First-principles data

GGA-PBEsol gives Ti2CaSrO6(100) in I-42m (8.1 Å film) a nearest-neighbor distance averaged over all atoms of 1.982 angstrom, a film thickness (nucleus to nucleus) of 7.331 angstrom and a smallest interatomic separation of 1.762 angstrom.
GGA-PBEsol predicts that BaSi2(11-20) in P6/mmm (12.3 Å film) has a nearest-neighbor distance averaged over all atoms of 2.712 angstrom, a film thickness (nucleus to nucleus) of 10.75 angstrom and a smallest interatomic separation of 2.351 angstrom.
DFT-LDA gives the (010) surface of Cd2Hg3ZnTe6 in Cm (6.7 Å film) a nearest-neighbor distance averaged over all atoms of 2.689 angstrom, a film thickness (nucleus to nucleus) of 4.940 angstrom and a smallest interatomic separation of 2.595 angstrom.
PBE+D3(BJ) gives a 2D sheet of Bi2Sc2As3I3 in C2/m (1 layer) a nearest-neighbor distance averaged over all atoms of 2.792 angstrom, a geometric thickness (center to center of the outermost atoms) of 7.241 angstrom, an a of 3.995 angstrom and a lattice parameter b of 7.551 angstrom.
GGA-PBEsol predicts that the (110) surface of beta-Sn in I41/amd (8.2 Å film) has a nearest-neighbor distance averaged over all atoms of 2.967 angstrom, a film thickness (nucleus to nucleus) of 6.180 angstrom and a smallest interatomic separation of 2.967 angstrom.
GGA-PBEsol predicts that the (010) surface of Mo3Al in Immm (4.4 Å film) has a nearest-neighbor distance averaged over all atoms of 2.586 angstrom, a film thickness (nucleus to nucleus) of 2.325 angstrom and a smallest interatomic separation of 2.501 angstrom.
GGA-PBE gives the (0001) surface of C40 TaSi2 in P6222 (8.8 Å film) a nearest-neighbor distance averaged over all atoms of 2.594 angstrom, a film thickness (nucleus to nucleus) of 6.765 angstrom and a smallest interatomic separation of 2.543 angstrom.
GGA-PBE gives the (100) surface of NbWSi4 in C2/m (8.0 Å film) a nearest-neighbor distance averaged over all atoms of 2.566 angstrom, a film thickness (nucleus to nucleus) of 6.418 angstrom and a smallest interatomic separation of 2.545 angstrom.
PBE+D3(BJ) predicts that a 2D sheet of NbTaPdS6 in Cm (2 layers) has a nearest-neighbor distance averaged over all atoms of 2.405 angstrom, a geometric thickness (center to center of the outermost atoms) of 9.401 angstrom and a mean interlayer d-spacing of 5.734 angstrom.
r2SCAN+D3(BJ) predicts that a 2D sheet of orthorhombic SiP2 in Pbam (1 layer) has a nearest-neighbor distance averaged over all atoms of 2.240 angstrom, a geometric thickness (center to center of the outermost atoms) of 5.548 angstrom, an a of 3.432 angstrom and a lattice parameter b of 10.06 angstrom.
GGA-PBEsol gives Cd3MgS2Se2(010) in Cm (4.2 Å film) a nearest-neighbor distance averaged over all atoms of 2.450 angstrom, a film thickness (nucleus to nucleus) of 2.757 angstrom and a smallest interatomic separation of 2.372 angstrom.
GGA-PBEsol gives FeNaCs2F6(110) in Fm-3m (12.3 Å film) a nearest-neighbor distance averaged over all atoms of 2.191 angstrom, a film thickness (nucleus to nucleus) of 11.75 angstrom and a smallest interatomic separation of 1.885 angstrom.
GGA-PBE gives Pd2BC2(110) in I4/mmm (4.1 Å film) a nearest-neighbor distance averaged over all atoms of 1.702 angstrom, a film thickness (nucleus to nucleus) of 2.015 angstrom and a smallest interatomic separation of 1.476 angstrom.
GGA-PBE gives the (110) surface of zinc-blende GaP in F-43m (11.7 Å film) a nearest-neighbor distance averaged over all atoms of 2.362 angstrom, a film thickness (nucleus to nucleus) of 10.15 angstrom and a smallest interatomic separation of 2.343 angstrom.
r2SCAN+D3(BJ) predicts that a sheet of SnSTe in P3m1 (1 layer) has a nearest-neighbor distance averaged over all atoms of 2.725 angstrom, a geometric thickness (center to center of the outermost atoms) of 3.250 angstrom and an a of 3.870 angstrom.
GGA-PBEsol predicts that Mn2PdAgAs2(001) in P-4m2 (19.5 Å film) (remark: not the ground state) has a nearest-neighbor distance averaged over all atoms of 2.614 angstrom, a film thickness (nucleus to nucleus) of 17.17 angstrom and a smallest interatomic separation of 2.482 angstrom.
GGA-PBE predicts that a (110) film of CoGa (about 12 Å thick, with Hf for the outermost Ga) has a nearest-neighbor distance averaged over all atoms of 2.478 angstrom, a geometric thickness (center to center of the outermost atoms) of 10.80 angstrom and a distance from a substituted site to the nearest host atom in the film of 2.535 angstrom.
GGA-PBE gives a (110) film of ScSe (about 12 Å thick, with S for the outermost Se) a nearest-neighbor distance averaged over all atoms of 2.618 angstrom, a geometric thickness (center to center of the outermost atoms) of 9.673 angstrom and a distance from a substituted site to the nearest host atom in the film of 2.572 angstrom.
GGA-PBEsol predicts that PtCo(001) in C2/m (4.4 Å film) has a nearest-neighbor distance averaged over all atoms of 2.504 angstrom, a film thickness (nucleus to nucleus) of 2.878 angstrom and a smallest interatomic separation of 2.504 angstrom.
r²SCAN predicts that the (010) surface of marcasite-type RuSb2 in Pnnm (13.3 Å film) has a nearest-neighbor distance averaged over all atoms of 2.605 angstrom, a film thickness (nucleus to nucleus) of 12.09 angstrom and a smallest interatomic separation of 2.507 angstrom.
DFT-LDA gives ordered NiGe0.5Si0.5(010) in Pmc21 (5.6 Å film) a nearest-neighbor distance averaged over all atoms of 2.240 angstrom, a film thickness (nucleus to nucleus) of 4.015 angstrom and a smallest interatomic separation of 2.205 angstrom.
GGA-PBEsol predicts that FeB-type NiY(001) (8.1 Å film) has a nearest-neighbor distance averaged over all atoms of 2.574 angstrom, a film thickness (nucleus to nucleus) of 6.824 angstrom and a smallest interatomic separation of 2.402 angstrom.
GGA-PBEsol predicts that a (110) film of ScAg (about 10 Å thick, with Mg for the outermost Sc) has a nearest-neighbor distance averaged over all atoms of 2.856 angstrom, a geometric thickness (center to center of the outermost atoms) of 7.038 angstrom and a distance from a substituted site to the nearest host atom in the film of 2.914 angstrom.
GGA-PBE predicts that the (11-20) surface of wurtzite BeSe in P63mc (11.0 Å film) has a nearest-neighbor distance averaged over all atoms of 2.198 angstrom, a film thickness (nucleus to nucleus) of 9.361 angstrom and a smallest interatomic separation of 2.147 angstrom.